r2SCAN meta-GGA predicts that ZrIrPdGa in I-4m2 has a formation energy of -0.79 eV per atom.
r2SCAN meta-GGA predicts that CoKSe<sub>3</sub>Ti in P2<sub>1</sub>/m has a largest spin moment within a sphere of 1.84 μB.
r2SCAN meta-GGA gives FrAgGeF6 in P312 a volume of 20.8 Å³ per atom.
r²SCAN+U gives Ba<sub>4</sub>Mn<sub>3</sub>O<sub>12</sub>Sc in R-3m a shear modulus of 62.6 GPa, a Young's modulus of 161 GPa, a Poisson ratio of 0.29, a density of 5.94 g/cm³, a hydrostatic bulk modulus of 125 GPa and a universal anisotropy index of 0.48.
r2SCAN meta-GGA predicts that BaNbO<sub>6</sub>Sb in P-31c has a mean Bader charge (Ba) of 1.72 e, a mean Bader charge (Nb) of 2.87 e, a mean Bader charge (Sb) of 3.06 e and a mean Bader charge (O) of -1.27 e.
r2SCAN meta-GGA predicts that LiCa2AtO6 in R-3 has a mean Bader basin volume (Li) of 3.1 Å³, a mean Bader basin volume (Ca) of 12.3 Å³, a mean Bader basin volume (At) of 10.8 Å³ and a mean Bader basin volume (O) of 14.5 Å³.
r2SCAN meta-GGA gives Al<sub>3</sub>Ni<sub>2</sub>PtZr<sub>3</sub> in P-62m a states at Fermi level with spin-orbit coupling of 0.76 per eV per atom and a cohesive energy with spin-orbit coupling of 5.45 eV/atom.
HSE06 hybrid DFT predicts that Li<sub>3</sub>Np<sub>2</sub>S<sub>6</sub>Ti in C2/m has a computed least direct gap of 1.28 eV.
r²SCAN+rVV10 gives C<sub>6</sub>H<sub>4</sub>N<sub>2</sub>O<sub>5</sub> in P2<sub>1</sub>2<sub>1</sub>2<sub>1</sub> an electron density of states mass of 5.3 m_e, an effective density of conduction states at 300 K of 3e+20 per cm³, a distance to the next conduction band of 0.00 eV, a hole mass of 1.9 m_e, a hole density of states mass of 7.7 m_e and an effective density of valence states at 300 K of 5.4e+20 per cm³.
r²SCAN+rVV10 predicts that BaI<sub>4</sub>La in C2/c has a formation energy of -1.88 eV per atom.
r²SCAN+U gives NiMoO(PO4)2 in Pnma a formation energy of -2.06 eV per atom.
r2SCAN meta-GGA gives PdScZn<sub>11</sub> in C2/m a reflectance (450 nm) of 59 %, a reflectance (550 nm) of 56 %, a reflectance (633 nm) of 62 % and a reflectance (650 nm) of 63 %.
r2SCAN meta-GGA predicts that ordered BaMg<sub>0.5</sub>Zn<sub>0.5</sub> in P4/mmm has a formation energy of -0.10 eV per atom.
r2SCAN meta-GGA gives BaRhSn3 in I4mm a unscreened plasma energy of free electrons of 3.66 eV, a least unscreened plasma energy over polarisations of 3.45 eV, a lowest plasmon of 12.44 eV, a sunlight absorbed by an opaque piece of 41 %, a daylight through a 10 nm film of 29 % and a width of hyperbolic range of 0.00 eV.
r2SCAN meta-GGA predicts that La5Zn4 in C2/m has a volume of 28.9 Å³ per atom.
r²SCAN+rVV10 predicts that La4PtSe2S in P2/m has a states at the Fermi level per eV per atom of its element (La 5d) of 0.85, a states at the Fermi level per eV per atom of its element (La 4f) of 0.098, a states at the Fermi level per eV per atom of its element (Pt 5d) of 0.092, a states at the Fermi level per eV per atom of its element (Se 4p) of 0.077 and a states at the Fermi level per eV per atom of its element (S 3p) of 0.040.